Relaxed structures from a DFT study of the surface groups on hydroxylated anatase TiO2(001), with 4.7 terminal OH per nm²

They can include metastable forms, forms that only their symmetry keeps from distorting, and reference structures, such as a clean host or a free molecule. Many lattices were held, and may come from another functional. Learned potentials proposed many of the starting structures, and made any amorphous part.

A slab (12 H, 78 O and 36 Ti atoms), relaxed in r2SCAN+rVV10 with the first 63 atoms held:
126
Lattice="11.3252 0 0 0 11.3252 0 0 0 22" pbc="T T F"
H 8.209 0.358 4.75
H 1.219 0.565 5.26
H 5.074 3.08 5.366
O 7.602 0.597 5.459
H 3.692 1.567 5.518
H 7.426 2.144 5.51
H 11.316 2.146 5.475
O 11.254 3.138 5.537
O 0.296 0.587 5.568
O 3.492 0.589 5.571
O 4.137 3.077 5.633
O 7.269 3.125 5.631
O 7.56 5.909 6.348
O 3.805 9.166 6.348
O 0.017 5.879 6.371
O 3.733 5.895 6.377
O 11.28 9.149 6.372
O 7.571 9.197 6.408
Ti 3.772 4.221 7.03
Ti 7.527 4.213 7.002
Ti 11.31 4.165 6.955
Ti 11.322 10.812 7.019
Ti 3.755 10.856 6.97
Ti 7.536 10.867 6.983
Ti -0.001 7.499 7.164
Ti 3.772 7.538 7.155
Ti 7.549 7.511 7.167
O 1.909 3.917 7.407
O 9.411 4.004 7.443
O 9.453 11.131 7.4
O 5.666 11.151 7.393
O 5.644 4.198 7.528
O 5.663 7.532 7.525
O 9.434 7.519 7.535
O 1.884 7.566 7.531
O 1.871 10.9 7.502
O 11.323 3.737 8.937
O 7.551 11.246 8.947
O 3.765 3.738 8.983
O 7.541 3.722 8.968
O 11.315 11.25 8.987
O 3.781 11.277 8.954
O 3.774 7.502 9.078
O 7.546 7.479 9.083
O 11.324 7.494 9.087
Ti 1.874 3.714 9.389
Ti 5.659 3.75 9.414
Ti 9.431 3.734 9.383
Ti 1.89 11.271 9.408
Ti 5.655 11.305 9.389
Ti 9.438 11.298 9.4
Ti 1.887 7.501 9.477
Ti 5.658 7.518 9.478
Ti 9.437 7.509 9.478
O 1.876 1.839 9.808
O 5.665 1.846 9.809
O 9.434 1.844 9.81
O 1.883 5.615 9.843
O 5.66 9.404 9.843
O 9.427 9.398 9.846
O 5.657 5.631 9.875
O 9.435 5.617 9.853
O 1.894 9.389 9.869
O 1.87 3.721 11.422
O 5.667 3.722 11.444
O 9.432 3.723 11.43
O 1.887 7.512 11.419
O 5.658 7.517 11.448
O 9.429 7.508 11.436
O 1.886 11.295 11.407
O 5.644 11.287 11.356
O 9.439 11.295 11.386
Ti 5.652 1.83 11.833
Ti 9.43 1.864 11.846
Ti 1.882 5.613 11.845
Ti 1.885 9.414 11.79
Ti 5.655 9.409 11.781
Ti 9.429 9.414 11.778
Ti 1.886 1.861 11.856
Ti 5.667 5.589 11.876
Ti 9.434 5.6 11.876
O 3.769 9.409 12.186
O 7.543 9.407 12.17
O 11.321 9.381 12.175
O 3.761 1.843 12.287
O 7.552 1.809 12.257
O 11.315 1.804 12.299
O 3.777 5.612 12.28
O 7.542 5.616 12.326
O 11.324 5.595 12.29
O 5.669 1.445 13.731
O 1.895 6.048 13.736
O 1.878 9.431 13.744
O 9.432 9.43 13.722
O 5.659 9.477 13.729
O 1.878 1.72 13.847
O 9.413 1.703 13.841
O 9.455 5.872 13.817
O 5.632 5.797 13.863
Ti 3.771 9.436 14.106
Ti 7.543 9.402 14.094
Ti 11.317 9.405 14.089
Ti 7.542 1.383 14.227
Ti 3.77 6.106 14.231
Ti 0.004 1.436 14.265
Ti 3.788 1.424 14.271
Ti 0.012 6.095 14.257
Ti 7.557 6.057 14.307
O 11.296 11.097 14.848
O 3.806 7.785 14.869
O 7.53 7.776 14.876
O 11.303 7.798 14.894
O 3.733 11.066 14.911
O 7.592 11.052 14.889
O 0.258 5.026 15.645
O 3.413 4.975 15.645
O 4.075 2.496 15.656
O 7.209 2.499 15.655
H 3.857 3.473 15.724
O 7.613 5.047 15.737
O 11.274 2.488 15.79
H 0.104 4.043 15.76
H 7.544 4.054 15.789
H 6.274 2.49 15.933
H 2.475 4.979 15.912
H 10.733 2.21 16.538

A slab (12 H, 78 O and 36 Ti atoms), relaxed in rev-vdW-DF2 with the first 63 atoms held:
126
Lattice="11.3252 0 0 0 11.3252 0 0 0 22" pbc="T T F"
H 8.209 0.358 4.75
H 1.219 0.565 5.26
H 5.074 3.08 5.366
O 7.602 0.597 5.459
H 3.692 1.567 5.518
H 7.426 2.144 5.51
H 11.316 2.146 5.475
O 11.254 3.138 5.537
O 0.296 0.587 5.568
O 3.492 0.589 5.571
O 4.137 3.077 5.633
O 7.269 3.125 5.631
O 7.56 5.909 6.348
O 3.805 9.166 6.348
O 0.017 5.879 6.371
O 3.733 5.895 6.377
O 11.28 9.149 6.372
O 7.571 9.197 6.408
Ti 3.772 4.221 7.03
Ti 7.527 4.213 7.002
Ti 11.31 4.165 6.955
Ti 11.322 10.812 7.019
Ti 3.755 10.856 6.97
Ti 7.536 10.867 6.983
Ti -0.001 7.499 7.164
Ti 3.772 7.538 7.155
Ti 7.549 7.511 7.167
O 1.909 3.917 7.407
O 9.411 4.004 7.443
O 9.453 11.131 7.4
O 5.666 11.151 7.393
O 5.644 4.198 7.528
O 5.663 7.532 7.525
O 9.434 7.519 7.535
O 1.884 7.566 7.531
O 1.871 10.9 7.502
O 11.323 3.737 8.937
O 7.551 11.246 8.947
O 3.765 3.738 8.983
O 7.541 3.722 8.968
O 11.315 11.25 8.987
O 3.781 11.277 8.954
O 3.774 7.502 9.078
O 7.546 7.479 9.083
O 11.324 7.494 9.087
Ti 1.874 3.714 9.389
Ti 5.659 3.75 9.414
Ti 9.431 3.734 9.383
Ti 1.89 11.271 9.408
Ti 5.655 11.305 9.389
Ti 9.438 11.298 9.4
Ti 1.887 7.501 9.477
Ti 5.658 7.518 9.478
Ti 9.437 7.509 9.478
O 1.876 1.839 9.808
O 5.665 1.846 9.809
O 9.434 1.844 9.81
O 1.883 5.615 9.843
O 5.66 9.404 9.843
O 9.427 9.398 9.846
O 5.657 5.631 9.875
O 9.435 5.617 9.853
O 1.894 9.389 9.869
O 1.868 3.721 11.436
O 9.433 3.724 11.444
O 1.89 7.511 11.433
O 1.884 11.296 11.421
O 5.644 11.288 11.37
O 9.441 11.297 11.401
O 5.67 3.721 11.458
O 5.657 7.514 11.463
O 9.429 7.506 11.451
Ti 1.887 9.415 11.804
Ti 5.656 9.408 11.797
Ti 9.429 9.414 11.793
Ti 5.653 1.828 11.855
Ti 1.884 1.862 11.883
Ti 9.43 1.865 11.872
Ti 1.883 5.614 11.865
Ti 5.668 5.589 11.898
Ti 9.434 5.602 11.9
O 3.77 9.408 12.214
O 7.544 9.405 12.198
O 11.322 9.374 12.202
O 3.761 1.843 12.321
O 7.553 1.809 12.294
O 11.314 1.802 12.341
O -0.001 5.595 12.324
O 3.777 5.607 12.315
O 7.542 5.617 12.362
O 5.669 1.44 13.765
O 1.896 6.055 13.771
O 1.878 9.435 13.774
O 9.434 9.435 13.752
O 5.66 9.482 13.76
O 1.88 1.734 13.89
O 9.411 1.727 13.888
O 5.63 5.783 13.906
O 9.457 5.861 13.859
Ti 3.772 9.438 14.148
Ti 7.544 9.405 14.135
Ti 11.318 9.406 14.128
Ti 0.001 1.446 14.325
Ti 3.789 1.428 14.321
Ti 7.541 1.393 14.284
Ti 0.013 6.091 14.308
Ti 3.769 6.102 14.283
Ti 7.558 6.053 14.361
O 3.81 7.787 14.928
O 7.531 7.78 14.934
O 11.297 11.101 14.906
O 11.301 7.801 14.952
O 3.731 11.066 14.973
O 7.596 11.053 14.95
O 4.094 2.504 15.713
O 7.169 2.498 15.723
O 0.274 5.022 15.705
O 3.392 4.978 15.71
H 3.854 3.489 15.79
H 0.103 4.033 15.847
O 7.614 5.043 15.8
O 11.284 2.482 15.876
H 7.524 4.038 15.863
H 6.215 2.491 15.985
H 2.441 4.984 15.974
H 10.86 2.143 16.684

A slab (12 H, 78 O and 36 Ti atoms), relaxed in PBEsol with the first 63 atoms held:
126
Lattice="11.3252 0 0 0 11.3252 0 0 0 22" pbc="T T F"
H 8.209 0.358 4.75
H 1.219 0.565 5.26
H 5.074 3.08 5.366
O 7.602 0.597 5.459
H 3.692 1.567 5.518
H 7.426 2.144 5.51
H 11.316 2.146 5.475
O 11.254 3.138 5.537
O 0.296 0.587 5.568
O 3.492 0.589 5.571
O 4.137 3.077 5.633
O 7.269 3.125 5.631
O 7.56 5.909 6.348
O 3.805 9.166 6.348
O 0.017 5.879 6.371
O 3.733 5.895 6.377
O 11.28 9.149 6.372
O 7.571 9.197 6.408
Ti 3.772 4.221 7.03
Ti 7.527 4.213 7.002
Ti 11.31 4.165 6.955
Ti 11.322 10.812 7.019
Ti 3.755 10.856 6.97
Ti 7.536 10.867 6.983
Ti -0.001 7.499 7.164
Ti 3.772 7.538 7.155
Ti 7.549 7.511 7.167
O 1.909 3.917 7.407
O 9.411 4.004 7.443
O 9.453 11.131 7.4
O 5.666 11.151 7.393
O 5.644 4.198 7.528
O 5.663 7.532 7.525
O 9.434 7.519 7.535
O 1.884 7.566 7.531
O 1.871 10.9 7.502
O 11.323 3.737 8.937
O 7.551 11.246 8.947
O 3.765 3.738 8.983
O 7.541 3.722 8.968
O 11.315 11.25 8.987
O 3.781 11.277 8.954
O 3.774 7.502 9.078
O 7.546 7.479 9.083
O 11.324 7.494 9.087
Ti 1.874 3.714 9.389
Ti 5.659 3.75 9.414
Ti 9.431 3.734 9.383
Ti 1.89 11.271 9.408
Ti 5.655 11.305 9.389
Ti 9.438 11.298 9.4
Ti 1.887 7.501 9.477
Ti 5.658 7.518 9.478
Ti 9.437 7.509 9.478
O 1.876 1.839 9.808
O 5.665 1.846 9.809
O 9.434 1.844 9.81
O 1.883 5.615 9.843
O 5.66 9.404 9.843
O 9.427 9.398 9.846
O 5.657 5.631 9.875
O 9.435 5.617 9.853
O 1.894 9.389 9.869
O 5.646 11.283 11.348
O 1.867 3.72 11.419
O 5.669 3.722 11.442
O 9.433 3.723 11.428
O 1.889 7.515 11.411
O 5.657 7.516 11.446
O 9.431 7.507 11.436
O 1.883 11.295 11.404
O 9.436 11.295 11.385
Ti 5.652 1.825 11.822
Ti 9.425 1.863 11.847
Ti 1.884 5.614 11.835
Ti 1.888 9.413 11.79
Ti 5.656 9.406 11.782
Ti 9.427 9.413 11.779
Ti 1.886 1.859 11.855
Ti 5.67 5.589 11.876
Ti 9.437 5.6 11.877
O 3.77 9.41 12.19
O 7.543 9.402 12.175
O 11.322 9.374 12.176
O 7.549 1.819 12.26
O 11.312 1.806 12.306
O 3.761 1.85 12.278
O 0.003 5.585 12.29
O 3.776 5.601 12.278
O 7.546 5.61 12.329
O 5.663 1.37 13.699
O 1.897 6.118 13.707
O 1.878 9.437 13.746
O 9.434 9.441 13.724
O 5.66 9.478 13.733
O 1.883 1.703 13.841
O 9.405 1.699 13.843
O 9.466 5.88 13.819
O 5.627 5.825 13.854
Ti 3.773 9.439 14.109
Ti 7.543 9.406 14.098
Ti 11.318 9.405 14.085
Ti 3.792 1.416 14.249
Ti 7.527 1.382 14.221
Ti 0.023 6.102 14.243
Ti 3.763 6.117 14.215
Ti 11.322 1.433 14.257
Ti 7.56 6.063 14.299
O 11.297 11.103 14.849
O 3.806 7.791 14.878
O 7.54 7.783 14.885
O 11.301 7.803 14.896
O 3.729 11.065 14.921
O 7.594 11.055 14.899
O 4.152 2.547 15.576
O 7.072 2.529 15.592
H 3.843 3.531 15.645
O 3.335 4.942 15.578
O 0.355 4.999 15.592
H 0.153 4 15.728
H 7.446 3.996 15.729
O 7.59 5.01 15.689
H 6.089 2.54 15.769
O 11.29 2.515 15.77
H 2.359 4.934 15.77
H 10.894 2.196 16.6
